water attack on cluster-modeled Al2O3 (AlF2(H2O)-OAl(OH)2(H2O)) with Al-O bond rupture in aqueous solution, model with 3 extra explicit waters, bond hydrolysis in pure water / ωB97M-V/SMD//B3LYP-D4 (remark: this method missed its lab check; includes the metal's uptake of water; the metal may hold too few waters; forms with a further bridge, which can be much lower, were left out) / free energy of the pre-reaction complex with respect to the isolated reactants at 25 °C -40.5 kJ mol⁻¹ / free energy change from the separate reactants to the Al-O bond-breaking transition state at 25 °C 9.4 kJ mol⁻¹ / Gibbs free energy of the product complex relative to the separated reactants at 25 °C -11.3 kJ mol⁻¹
Si–Ge bond cleavage in Si(GeH3)(OH)2-GeH3 (a cluster model of SiGe) by aqueous F⁻ in the presence of NH4⁺, microsolvated by 3 additional H2O, c(preassociated etchant) = 1 mol/L, associative path / r²SCAN-D4/SMD//B3LYP-D4 (remark: this method missed its lab check) / free energy of the pre-reaction complex with respect to the isolated reactants at 25 °C 1.1 kJ mol⁻¹ / free energy of the Si–F bond-forming transition state TS1 relative to the isolated reactants at 25 °C 32.9 kJ mol⁻¹ / G(first intermediate, adduct) − G(separated reactants) at 25 °C 17.8 kJ mol⁻¹ / Gibbs energy of the Si–Ge cleavage transition state (TS2) at 25 °C measured from the reactants at infinite separation 30.2 kJ mol⁻¹ / G_rel of intermediate 2 after bond scission and attachment of a new group to the center (25 °C, reference: separated reactants) 8.2 kJ mol⁻¹ / G_rel of the 3rd TS (H transfer, T = 25 °C, zero at separated reactants) 3.9 kJ mol⁻¹
OH⁻-mediated Si–O bond scission in aqueous Si(OH)3-OTi(OH)3 (a molecular model of titanium silicate), 3 additional explicit water molecules, 1 M etchant, associative mechanism / LC-ωPBE-D3(BJ)/SMD//B3LYP-D4 (remark: this method missed its lab check; includes the metal's uptake of water; the metal may hold too few waters; forms with a further bridge, which can be much lower, were left out) / free energy of the pre-reaction complex with respect to the isolated reactants at 25 °C -50.7 kJ mol⁻¹ / first transition-state Gibbs energy referenced to infinitely separated reactants (silicon–oxygen bond formation and 2 hydrogen transfers, 25 °C) 26.9 kJ mol⁻¹ / free energy ΔG of the reaction intermediate referenced to infinitely separated reactants (adduct, 25 °C) -0.9 kJ mol⁻¹ / Gibbs energy of the Si–O cleavage transition state (TS2) at 25 °C measured from the reactants at infinite separation 14.7 kJ mol⁻¹ / Gibbs free energy of the product complex relative to the separated reactants at 25 °C -23.8 kJ mol⁻¹
F⁻ attack on a SiH(SiH3)2-GeH3 cluster representing SiGe with Si–Ge bond rupture in aqueous medium, 3 additional explicit water molecules, 1 M etchant, associative mechanism / PBE0-D3(BJ)/SMD//B3LYP-D4 (remark: this method missed its lab check) / free energy of the pre-reaction complex with respect to the isolated reactants at 25 °C 33.0 kJ mol⁻¹ / free energy of the Si–F bond-forming transition state TS1 relative to the isolated reactants at 25 °C 61.4 kJ mol⁻¹ / G(first intermediate, adduct) − G(separated reactants) at 25 °C 56.5 kJ mol⁻¹ / G_rel of intermediate 2 after bond scission and attachment of a new group to the center (25 °C, reference: separated reactants) 87.2 kJ mol⁻¹ / Gibbs energy at 25 °C of the third activated complex (formation of the Si–O bond and transfer of hydrogen) taking the separated reactants as zero 103.9 kJ mol⁻¹ / Gibbs free energy of the product complex relative to the separated reactants at 25 °C 21.2 kJ mol⁻¹
aqueous cleavage of the Si-C bond of Si(OH)3-CH=CH2 (a cluster model of a low-k film, as made or after a plasma) by F⁻, 3 additional explicit water molecules, 1 M etchant, associative mechanism / ωB97M-V/C-PCM//B3LYP-D4 (remark: this method missed its lab check) / free energy of the pre-reaction complex with respect to the isolated reactants at 25 °C 8.4 kJ mol⁻¹ / free energy of the Si–F bond-forming transition state TS1 relative to the isolated reactants at 25 °C 48.9 kJ mol⁻¹ / free energy ΔG of the reaction intermediate referenced to infinitely separated reactants (adduct, 25 °C) 32.5 kJ mol⁻¹ / second transition-state free energy at 25 °C for silicon–carbon bond cleavage with 2 hydrogen transfers, referenced to infinitely separated reactants 133.7 kJ mol⁻¹ / Gibbs free energy of the product complex relative to the separated reactants at 25 °C -62.6 kJ mol⁻¹
the aqueous cleavage of the Si-O bond of Si(CH(CH3)2)(OH)2-OSiH3 (a cluster model of a low-k film or a silane's monolayer) by acid hydrolysis with H3O⁺, 3 further explicit waters, etchant at 1 mol/L, associative path / LC-ωPBE-D3(BJ)/SMD//B3LYP-D4 (remark: this method missed its lab check; probably too high, as the hydronium must stay beside the bond) / free energy of the pre-reaction complex with respect to the isolated reactants at 25 °C 34.5 kJ mol⁻¹ / free energy ΔG of the reaction intermediate referenced to infinitely separated reactants (adduct, 25 °C) 97.0 kJ mol⁻¹ / Gibbs free energy of the product complex relative to the separated reactants at 25 °C 50.2 kJ mol⁻¹
the aqueous cleavage of the Si-H bond of SiF3-H by OH⁻, 3 further explicit waters, etchant at 1 mol/L, associative path / LC-ωPBE-D3(BJ)/SMD//B3LYP-D4 (remark: this method missed its lab check) / free energy of the pre-reaction complex with respect to the isolated reactants at 25 °C 34.4 kJ mol⁻¹ / free energy ΔG of the reaction intermediate referenced to infinitely separated reactants (adduct, 25 °C) -72.6 kJ mol⁻¹ / Gibbs energy of the second transition state relative to the separated reactants (Si-O forms, Si-H breaks and 3 H transfers, 25 °C) 22.3 kJ/mol / Gibbs free energy of the product complex relative to the separated reactants at 25 °C -158.8 kJ mol⁻¹
Ge-O bond cleavage in Ge(OH)3-OH by HCl in aqueous solution, microsolvated by 3 additional H2O, c(preassociated etchant) = 1 mol/L, associative path / PBE0-D3(BJ)/SMD//B3LYP-D4 (remark: this method missed its lab check) / free energy of the pre-reaction complex with respect to the isolated reactants at 25 °C 6.5 kJ mol⁻¹ / free energy of the Ge–Cl bond-forming transition state TS1 relative to the isolated reactants at 25 °C 25.1 kJ mol⁻¹ / G(first intermediate, adduct) − G(separated reactants) at 25 °C 17.7 kJ mol⁻¹ / G_rel of intermediate 2 (adduct, 25 °C, reference: reactants at infinite separation) 8.2 kJ mol⁻¹ / ΔG(separated reactants → Ge-O cleavage TS3) at 25 °C 23.8 kJ mol⁻¹ / Gibbs free energy of the product complex relative to the separated reactants at 25 °C 2.7 kJ mol⁻¹
breaking of the Ga-As bond in a cluster model of GaAs, GaCl2(H2O)-AsH2, on reaction with HBr in the aqueous phase, 3 extra explicit H2O, [preassociated etchant] = 1 M, via initial coordination of the entering group to the metal / PBE0-D3(BJ)/SMD//B3LYP-D4 (remark: this method missed its lab check; includes the metal's uptake of water; the metal may hold too few waters) / free energy of the pre-reaction complex with respect to the isolated reactants at 25 °C 3.6 kJ mol⁻¹ / Gibbs free energy change from the isolated reactants to the first transition state, which involves hydrogen transfer, at 25 °C 32.6 kJ mol⁻¹ / Gibbs energy of the first intermediate relative to the separated reactants (with the bond whole and no new group other than water on the metal, 25 °C) 10.4 kJ/mol / free energy of the second transition state (formation of the Ga–Br bond) relative to the isolated reactants at 25 °C 33.6 kJ mol⁻¹ / Gibbs free energy of the second intermediate (bond intact, new non-water ligand on the metal) relative to the separated reactants at 25 °C 6.5 kJ mol⁻¹ / Gibbs free energy of the product complex relative to the separated reactants at 25 °C -15.2 kJ mol⁻¹
breaking of the Ga-P bond in a cluster model of GaP, GaCl2(H2O)-PH2, on reaction with H3PO4 in the aqueous phase, 3 additional explicit waters, etchant concentration 1 mol/L, via initial coordination of the entering group to the metal / ωB97M-V/C-PCM//B3LYP-D4 (remark: this method missed its lab check; includes the metal's uptake of water; the metal may hold too few waters) / free energy of the pre-reaction complex with respect to the isolated reactants at 25 °C 0.2 kJ mol⁻¹ / free energy of the Ga–O bond-forming transition state TS1 relative to the isolated reactants at 25 °C 35.3 kJ mol⁻¹ / Gibbs free energy of the first intermediate (bond intact, new non-water ligand on the metal) relative to the separated reactants at 25 °C -25.0 kJ mol⁻¹ / G_rel of the 2nd TS (2 H transfers, T = 25 °C, zero at isolated reactants) 29.1 kJ mol⁻¹ / Gibbs free energy of the second intermediate (bond intact, new non-water ligand on the metal) relative to the separated reactants at 25 °C -10.2 kJ mol⁻¹ / ΔG(separated reactants → Ga-P cleavage TS3) at 25 °C -4.5 kJ mol⁻¹
aqueous cleavage of the Ga-O bond of Ga(OH)2(H2O)-OSn(OH)3 (a cluster model of an oxide of In, Ga, Zn or Sn, such as IGZO or ITO) by OH⁻, with 3 extra water molecules treated explicitly, 1 mol L⁻¹ etchant, via hydrolysis / ωB97M-V/C-PCM//B3LYP-D4 (remark: this method missed its lab check; includes the metal's uptake of water; the metal may hold too few waters; forms with a further bridge, which can be much lower, were left out) / free energy of the pre-reaction complex with respect to the isolated reactants at 25 °C -139.8 kJ mol⁻¹ / free energy change from the separate reactants to the Ga-O bond-breaking transition state at 25 °C -112.2 kJ mol⁻¹ / Gibbs free energy of the product complex relative to the separated reactants at 25 °C -109.9 kJ mol⁻¹
H3O⁺-promoted acid hydrolysis of the B–O bond of the B(OH)2–OSi(OH)3 cluster in water (model of borosilicate glass), 1 further explicit water, etchant at 1 mol/L, associative path / LC-ωPBE-D3(BJ)/SMD//B3LYP-D4 (remark: this method missed its lab check; with so few waters the separated reactants lie too high, so the etchant seems too reactive) / free energy of the pre-reaction complex with respect to the isolated reactants at 25 °C 19.7 kJ mol⁻¹ / free energy of the B–O bond-forming transition state TS1 relative to the isolated reactants at 25 °C 58.3 kJ mol⁻¹ / G(first intermediate, adduct) − G(separated reactants) at 25 °C 48.3 kJ mol⁻¹ / G_rel of intermediate 2 (adduct, 25 °C, reference: reactants at infinite separation) 70.8 kJ mol⁻¹ / ΔG‡ for B-O cleavage with H transfer via TS3 measured from the separated reactants at 25 °C 74.2 kJ mol⁻¹ / Gibbs free energy of the product complex relative to the separated reactants at 25 °C 33.6 kJ mol⁻¹
Si–O bond cleavage in SiH(OSiH3)2–OSiH3 (HSQ cluster model) by HF in aqueous solution, 3 additional explicit water molecules, 1 M etchant, associative mechanism / LC-ωPBE-D3(BJ)/SMD//B3LYP-D4 (remark: this method missed its lab check) / free energy of the pre-reaction complex with respect to the isolated reactants at 25 °C 42.0 kJ mol⁻¹ / Gibbs free energy of the first transition state (Si-F bond formation and H transfer) relative to the separated reactants at 25 °C 61.9 kJ mol⁻¹ / G(first intermediate, adduct) − G(separated reactants) at 25 °C 53.2 kJ mol⁻¹ / G_rel of intermediate 2 (adduct, 25 °C, reference: reactants at infinite separation) 49.3 kJ mol⁻¹ / ΔG(separated reactants → Si-O cleavage TS3) at 25 °C 51.7 kJ mol⁻¹ / Gibbs free energy of the product complex relative to the separated reactants at 25 °C 30.3 kJ mol⁻¹
NH3-promoted aqueous-phase hydrolysis of the Si-O linkage in the Si(OSiH3)F2-OSiH3 cluster representing SiO2, 3 additional explicit water molecules, 1 M etchant, associative mechanism / ωB97M-V/C-PCM//B3LYP-D4 (remark: this method missed its lab check) / free energy of the pre-reaction complex with respect to the isolated reactants at 25 °C 32.9 kJ mol⁻¹ / Gibbs free energy of the first transition state (Si-O bond formation and H transfer) relative to the separated reactants at 25 °C 44.1 kJ mol⁻¹ / free energy ΔG of the reaction intermediate referenced to infinitely separated reactants (adduct, 25 °C) -8.5 kJ mol⁻¹ / Gibbs energy of the Si–O cleavage transition state (TS2) at 25 °C measured from the reactants at infinite separation 50.1 kJ mol⁻¹ / Gibbs free energy of the product complex relative to the separated reactants at 25 °C -4.1 kJ mol⁻¹
Si-F scission by OH⁻ (aq., SiH(SiH3)2-F cluster for post-halogen-etch Si), 3 additional explicit water molecules, 1 M etchant, associative mechanism / DLPNO-CCSD(T)/CBS//B3LYP-D4 plus ωB97M-V/SMD solvation (remark: this method missed its lab check) / free energy of the pre-reaction complex with respect to the isolated reactants at 25 °C 41.6 kJ mol⁻¹ / free energy ΔG of the reaction intermediate referenced to infinitely separated reactants (adduct, 25 °C) -11.4 kJ mol⁻¹ / Gibbs energy of the Si–F cleavage transition state (TS2) at 25 °C measured from the reactants at infinite separation -3.6 kJ mol⁻¹ / Gibbs free energy of the product complex relative to the separated reactants at 25 °C -29.9 kJ mol⁻¹
aqueous reaction in which HF breaks the Sn-O bond of the Sn(CH3)(OH)2-OSn(OH)2CH3 cluster (a model for a tin-oxo metal oxide resist), 3 additional explicit waters, etchant concentration 1 mol/L, via initial coordination of the entering group to the metal / LC-ωPBE-D3(BJ)/SMD//B3LYP-D4 (remark: this method missed its lab check; includes the metal's uptake of water; the metal may hold too few waters; forms with a further bridge, which can be much lower, were left out) / free energy of the pre-reaction complex with respect to the isolated reactants at 25 °C -8.1 kJ mol⁻¹ / free energy of the Sn–F bond-forming transition state TS1 relative to the isolated reactants at 25 °C -6.1 kJ mol⁻¹ / Gibbs free energy of the first intermediate (bond intact, new non-water ligand on the metal) relative to the separated reactants at 25 °C -39.3 kJ mol⁻¹ / G_rel of the 2nd TS (2 H transfers, T = 25 °C, zero at isolated reactants) 2.4 kJ mol⁻¹ / Gibbs free energy of the second intermediate (bond intact, new non-water ligand on the metal) relative to the separated reactants at 25 °C -44.6 kJ mol⁻¹ / free energy at 25 °C of the third activated complex (3 hydrogen transfers) with the separated reactants taken as zero -5.9 kJ mol⁻¹
hydrolysis of the Si–C bond in SiF3-CH2CH2SiH3 (a cluster model of SiC or SiCO) by water in aqueous solution, associative route in pure H₂O, 3 explicit waters in addition to the reactants / ωB97M-V/SMD//B3LYP-D4 (remark: this method missed its lab check) / free energy of the pre-reaction complex with respect to the isolated reactants at 25 °C 22.4 kJ mol⁻¹ / first transition-state Gibbs energy referenced to infinitely separated reactants (silicon–oxygen bond formation and 2 hydrogen transfers, 25 °C) 60.1 kJ mol⁻¹ / free energy ΔG of the reaction intermediate referenced to infinitely separated reactants (adduct, 25 °C) 33.0 kJ mol⁻¹ / second transition-state free energy at 25 °C for silicon–carbon bond cleavage with 3 hydrogen transfers, referenced to infinitely separated reactants 148.3 kJ mol⁻¹ / Gibbs free energy of the product complex relative to the separated reactants at 25 °C -60.7 kJ mol⁻¹
HF2⁻ attack in aqueous solution that breaks the Si–Si bond of SiHF-Si on a (100)-type edge of a ten-atom silicon cage passivated with hydrogen, 3 additional explicit water molecules, 1 M etchant, associative mechanism / ωB97M-V/C-PCM//B3LYP-D4 (remark: this method missed its lab check) / free energy of the pre-reaction complex with respect to the isolated reactants at 25 °C 22.7 kJ mol⁻¹ / free energy ΔG of the reaction intermediate referenced to infinitely separated reactants (adduct, 25 °C) 11.9 kJ mol⁻¹ / Gibbs energy of the second transition state relative to the separated reactants (Si-F forms, Si-Si breaks and 2 H transfers, 25 °C) 65.8 kJ/mol / Gibbs free energy of the product complex relative to the separated reactants at 25 °C -90.8 kJ mol⁻¹
the aqueous oxidation of the Ge-Sn bond of GeH2(OH)-SnH3 (a cluster model of GeSn) by H2O2, 3 further explicit waters, etchant at 1 mol/L, one-step oxidation / ωB97M-V/SMD//B3LYP-D4 (remark: this method missed its lab check) / free energy of the pre-reaction complex with respect to the isolated reactants at 25 °C 22.9 kJ mol⁻¹ / Gibbs free energy of the product complex relative to the separated reactants at 25 °C -345.5 kJ mol⁻¹
Si–Si scission in SiH2(SiH3)-SiH3 (Si cluster model) by HO2⁻ in water without O–O scission, 3 additional explicit water molecules, 1 M etchant, associative mechanism / r²SCAN-D4/SMD//B3LYP-D4 (remark: this method missed its lab check) / free energy of the pre-reaction complex with respect to the isolated reactants at 25 °C 24.2 kJ mol⁻¹ / free energy of the Si–O bond-forming transition state TS1 relative to the isolated reactants at 25 °C 29.5 kJ mol⁻¹ / G(first intermediate, adduct) − G(separated reactants) at 25 °C 20.2 kJ mol⁻¹ / G_rel of intermediate 2 after bond scission and attachment of a new group to the center (25 °C, reference: separated reactants) 55.9 kJ mol⁻¹ / Gibbs free energy of the product complex relative to the separated reactants at 25 °C -52.7 kJ mol⁻¹
the aqueous cleavage of the Si-Br bond of SiH3-Br by HF, 3 further explicit waters, etchant at 1 mol/L, associative path / ωB97M-V/SMD//B3LYP-D4 (remark: this method missed its lab check) / free energy of the pre-reaction complex with respect to the isolated reactants at 25 °C 23.7 kJ mol⁻¹ / first transition-state Gibbs energy referenced to infinitely separated reactants (silicon–fluorine bond formation and 2 hydrogen transfers, 25 °C) 25.8 kJ mol⁻¹ / free energy ΔG of the reaction intermediate referenced to infinitely separated reactants (adduct, 25 °C) -7.8 kJ mol⁻¹ / Gibbs free energy of the product complex relative to the separated reactants at 25 °C -27.8 kJ mol⁻¹
aqueous cleavage of the Si-Si bond of Si(BH3⁻)(SiH3)(OH)-SiH3 (a cluster model of silicon with boron) by F⁻, adduct-free direct pathway, 1 M etchant, 3 added explicit waters / LC-ωPBE-D3(BJ)/SMD//B3LYP-D4 (remark: this method missed its lab check; continuum solvation is poor at so high a charge) / free energy of the pre-reaction complex with respect to the isolated reactants at 25 °C 28.0 kJ mol⁻¹ / free energy of activation for step 1 (Si-Si bond rupture with Si-F bond formation) relative to the separate reactants at 25 °C 104.4 kJ mol⁻¹ / free energy at 25 °C of the bond-cleaved intermediate with a new group on the centre, relative to the isolated reactants 74.8 kJ mol⁻¹ / TS2 free energy referenced to the free reactants (H-transfer step, T = 25 °C) 80.3 kJ mol⁻¹ / Gibbs free energy of the product complex relative to the separated reactants at 25 °C -24.5 kJ mol⁻¹
H3O⁺-promoted hydrolysis of the Si–N bond of the Si3N4 model cluster Si(NH2)(OH)2-N(SiH3)2 in water, 3 additional explicit water molecules, 1 M etchant, associative mechanism / ωB97M-V/SMD//B3LYP-D4 (remark: this method missed its lab check) / free energy of the pre-reaction complex with respect to the isolated reactants at 25 °C -5.8 kJ mol⁻¹ / free energy of the Si–O bond-forming transition state TS1 relative to the isolated reactants at 25 °C 6.1 kJ mol⁻¹ / G(first intermediate, adduct) − G(separated reactants) at 25 °C -1.7 kJ mol⁻¹ / G_rel of intermediate 2 (adduct, 25 °C, reference: reactants at infinite separation) 8.5 kJ mol⁻¹ / G_rel of the 3rd TS (H transfer, T = 25 °C, zero at separated reactants) 30.3 kJ mol⁻¹ / Gibbs free energy change for forming the third intermediate (adduct) from the isolated reactants at 25 °C -10.5 kJ mol⁻¹
aqueous cleavage of the Sn-O bond of Sn(CH3)(OH)2-OSn(OH)2CH3 (a cluster model of a tin-oxo resist) by acid hydrolysis with H3O⁺, with 3 extra water molecules treated explicitly, 1 mol L⁻¹ etchant, via hydrolysis / ωB97M-V/SMD//B3LYP-D4 (remark: this method missed its lab check; includes the metal's uptake of water; the metal may hold too few waters; forms with a further bridge, which can be much lower, were left out) / free energy of the pre-reaction complex with respect to the isolated reactants at 25 °C -24.0 kJ mol⁻¹ / Gibbs free energy of the product complex relative to the separated reactants at 25 °C -12.7 kJ mol⁻¹
the aqueous cleavage of the Si-B bond of SiH2(OH)-BH3⁻ (a cluster model of boron-doped silicon) by HF, 3 further explicit waters, etchant at 1 mol/L, direct path with no adduct / DLPNO-CCSD(T)/CBS//B3LYP-D4 plus ωB97M-V/SMD solvation (remark: this method missed its lab check) / free energy of the pre-reaction complex with respect to the isolated reactants at 25 °C 21.4 kJ mol⁻¹ / Gibbs free energy change from the isolated reactants to the first transition state, which involves hydrogen transfer, at 25 °C 81.5 kJ mol⁻¹ / Gibbs energy of the uncleaved intermediate referenced to infinitely separated reactants at 25 °C 22.3 kJ mol⁻¹ / Gibbs free energy of the product complex relative to the separated reactants at 25 °C -90.8 kJ mol⁻¹
Ti–N bond cleavage in Ti(OH)3-NHTi(OH)3 (a cluster model of an oxidized titanium nitride surface) by HF2⁻ in aqueous solution, 3 additional explicit waters, etchant concentration 1 mol/L, via initial coordination of the entering group to the metal / PBE0-D3(BJ)/SMD//B3LYP-D4 (remark: this method missed its lab check; includes the metal's uptake of water; the metal may hold too few waters; forms with a further bridge, which can be much lower, were left out) / free energy of the pre-reaction complex with respect to the isolated reactants at 25 °C -14.5 kJ mol⁻¹ / free energy of the Ti–F bond-forming transition state TS1 relative to the isolated reactants at 25 °C 5.6 kJ mol⁻¹ / Gibbs free energy of the first intermediate (bond intact, new non-water ligand on the metal) relative to the separated reactants at 25 °C -41.9 kJ mol⁻¹ / free energy of the second transition state (formation of the Ti–F bond) relative to the isolated reactants at 25 °C -27.6 kJ mol⁻¹ / Gibbs free energy of the second intermediate (bond intact, new non-water ligand on the metal) relative to the separated reactants at 25 °C -77.9 kJ mol⁻¹ / ΔG(separated reactants → Ti-N cleavage TS3) at 25 °C -46.0 kJ mol⁻¹
aqueous Si-O bond scission in Si(OSiH3)2(CH3)-OSiH3 (low-k OSG cluster model) by 2 HF, direct reaction with 1 M pre-associated etchant without forming an adduct, 3 extra explicit solvent waters / r²SCAN-D4/SMD//B3LYP-D4 (remark: this method missed its lab check) / free energy of the pre-reaction complex with respect to the isolated reactants at 25 °C 30.8 kJ mol⁻¹ / Gibbs energy at 25 °C of the activated complex (formation of Si–F, rupture of Si–O, 5 hydrogen transfers) taking the separated reactants as zero 65.4 kJ mol⁻¹ / Gibbs free energy of the product complex relative to the separated reactants at 25 °C 28.3 kJ mol⁻¹
the aqueous cleavage of the Al-O bond of Al(OH)F(H2O)-OAl(OH)2(H2O) (a cluster model of Al2O3) by OH⁻, 3 further explicit waters, etchant at 1 mol/L, hydrolysis / ωB97M-V/SMD//B3LYP-D4 (remark: this method missed its lab check; includes the metal's uptake of water; the metal may hold too few waters; forms with a further bridge, which can be much lower, were left out) / free energy of the pre-reaction complex with respect to the isolated reactants at 25 °C -67.8 kJ mol⁻¹ / free energy change from the separate reactants to the Al-O bond-breaking transition state at 25 °C -36.8 kJ mol⁻¹ / Gibbs free energy of the product complex relative to the separated reactants at 25 °C -53.8 kJ mol⁻¹
H3O⁺-mediated Ga–O bond hydrolysis in Ga(OH)2(H2O)–OGa(OH)2(H2O) (Ga2O3 cluster model) in aqueous solution, with 3 extra water molecules treated explicitly, 1 mol L⁻¹ etchant, via hydrolysis / ωB97M-V/C-PCM//B3LYP-D4 (remark: this method missed its lab check; includes the metal's uptake of water; the metal may hold too few waters; forms with a further bridge, which can be much lower, were left out) / free energy of the pre-reaction complex with respect to the isolated reactants at 25 °C -14.6 kJ mol⁻¹ / free energy change from the separate reactants to the Ga-O bond-breaking transition state at 25 °C 15.4 kJ mol⁻¹ / Gibbs free energy of the product complex relative to the separated reactants at 25 °C 0.5 kJ mol⁻¹
the aqueous cleavage of the Sn-O bond of Sn(OH)3-OSn(OH)2CH3 (a cluster model of a tin-oxo resist) by OH⁻, 3 further explicit waters, etchant at 1 mol/L, hydrolysis / LC-ωPBE-D3(BJ)/SMD//B3LYP-D4 (remark: this method missed its lab check; includes the metal's uptake of water; the metal may hold too few waters; forms with a further bridge, which can be much lower, were left out) / free energy of the pre-reaction complex with respect to the isolated reactants at 25 °C -69.7 kJ mol⁻¹ / free energy change from the separate reactants to the Sn-O bond-breaking transition state at 25 °C -43.5 kJ mol⁻¹ / Gibbs free energy of the product complex relative to the separated reactants at 25 °C -57.3 kJ mol⁻¹
the aqueous oxidation of the Si-Si bond of Si(OH)2-Si on an edge of a ten-atom cage cut from silicon and capped with H, as on a (100) face (a cluster model of silicon) by HO2⁻, 3 further explicit waters, etchant at 1 mol/L, multistep oxidation / ωB97M-V/C-PCM//B3LYP-D4 (remark: this method missed its lab check) / free energy of the pre-reaction complex with respect to the isolated reactants at 25 °C -22.4 kJ mol⁻¹ / free energy of the Si–O bond-forming transition state TS1 relative to the isolated reactants at 25 °C 12.9 kJ mol⁻¹ / free energy ΔG of the reaction intermediate referenced to infinitely separated reactants (adduct, 25 °C) -12.0 kJ mol⁻¹ / Gibbs free energy of TS2 (Si–O formation, Si–Si and O–O cleavage, H transfer) relative to the separated reactants at 25 °C -6.1 kJ mol⁻¹ / Gibbs free energy of the product complex relative to the separated reactants at 25 °C -539.0 kJ mol⁻¹
the aqueous cleavage of the Si-N bond of Si(NHSiH3)(NH2)2-NH2 (a cluster model of silicon nitride) by F⁻, 3 further explicit waters, etchant at 1 mol/L, associative path / DLPNO-CCSD(T)/CBS//B3LYP-D4 plus ωB97M-V/SMD solvation (remark: this method missed its lab check) / free energy of the pre-reaction complex with respect to the isolated reactants at 25 °C 28.0 kJ mol⁻¹ / free energy of the Si–F bond-forming transition state TS1 relative to the isolated reactants at 25 °C 77.0 kJ mol⁻¹ / G(first intermediate, adduct) − G(separated reactants) at 25 °C 46.1 kJ mol⁻¹ / TS2 free energy referenced to the free reactants (H-transfer step, T = 25 °C) 54.1 kJ mol⁻¹ / G_rel of intermediate 2 (adduct, 25 °C, reference: reactants at infinite separation) 38.8 kJ mol⁻¹ / ΔG(separated reactants → Si-N cleavage TS3) at 25 °C 60.7 kJ mol⁻¹